borophosphosilicate glass with three B and two P to 14 Si (modelled as Si28B6P4O75), reaction B-O + HF → B-F + H-O of one molecule with one B-O bond, at one 1.35 Å bond picked as typical, with the attacked B bonded to 3 O, and the leaving O to 1 B and 1 Si at an angle of 142° to the bond, at the transition state by r2SCAN+rVV10 (remark: the glass is a bond-switching model; the highest of 2 saddles) => Bader atomic charge Q of the attacked boron centre 2.45 e, Bader effective charge of the departing O atom -1.56 e, q_Bader(F of the molecule) -0.78 e, net atomic charge of the transferred H from Bader analysis 0.69 e
a-SiBCN (8 at.% H, Si₂₈B₂₄N₅₄C₈H₁₀ supercell), reaction B-N + NH3 → B-NH2 + H-N of one molecule with one B-N bond, at one 1.58 Å bond picked as typical, with the attacked B bonded to 3 N, and the leaving N to 3 B and 1 Si at angles of 103°, 106° and 136° to the bond, with the molecule beside it, before it reacts by r2SCAN+rVV10 (remark: the glass is a bond-switching model; other bonds change too) => Bader atomic charge Q of the attacked boron centre 2.23 e, Bader effective charge of the departing N atom -2.25 e, q_Bader(N of the molecule) -1.46 e, net atomic charge of the transferred H from Bader analysis 0.42 e
sp²-hybridized amorphous BN, reaction B-N + NH3 → B-NH2 + H-N of one molecule with one B-N bond, at one 1.51 Å bond picked for a low transition state and for a low product, with the attacked B bonded to 3 N, and the leaving N to 3 B at angles of 105° and 135° to the bond, in the product by r2SCAN+rVV10 (remark: the glass is a bond-switching model) => Bader atomic charge Q of the attacked boron centre 2.28 e, Bader effective charge of the departing N atom -1.92 e, q_Bader(N of the molecule) -1.62 e, net atomic charge of the transferred H from Bader analysis 0.43 e